Computed values

According to r2SCAN, SrCaY2In4 in R-3m has an electronic density of states at the Fermi level N(EF) of 0.50 per eV per atom.

At the r2SCAN level, orthorhombic La₆Cu₅Ga in Cmmm, #65 shows an electronic density of states at the Fermi level N(EF) of 0.71 per eV per atom.

According to r2SCAN, tetragonal Ta₃Mn₂Rh in P4/mmm, #123 has an electronic density of states at the Fermi level N(EF) of 0.58 per eV per atom.

At the r2SCAN level, cubic GdCu₄Tl in F-43m, #216 shows an electronic density of states at the Fermi level N(EF) of 0.010 per eV per atom.

At the r2SCAN level, orthorhombic Sr₂Pd₅Ge₃ in Ibam, #72 shows an electronic density of states at the Fermi level N(EF) of 0.46 per eV per atom.

According to r2SCAN, orthorhombic NbIrZn₂ in Pmmn, #59 has an electronic density of states at the Fermi level N(EF) of 0.25 per eV per atom.

At the r2SCAN level, orthorhombic Y₅In₃ in Cmmm, #65 shows an electronic density of states at the Fermi level N(EF) of 0.67 per eV per atom.

According to r2SCAN, Sc6Ru5Si in Cmmm has an electronic density of states at the Fermi level N(EF) of 0.49 per eV per atom.

According to r2SCAN, tetragonal Sc₃ZrAl₂ in P4/mmm, #123 has an electronic density of states at the Fermi level N(EF) of 0.66 per eV per atom.

According to r2SCAN, γ-ZrNiH₃ has an electronic density of states at the Fermi level N(EF) of 0.25 per eV per atom.

According to r2SCAN, rhombohedral Ba₂Mg₁₂In₅ in R-3m, #166 has an electronic density of states at the Fermi level N(EF) of 0.31 per eV per atom.

At the r2SCAN level, rhombohedral Ag₄BiF₈ in R-3m, #166 shows an electronic density of states at the Fermi level N(EF) of 0.44 per eV per atom.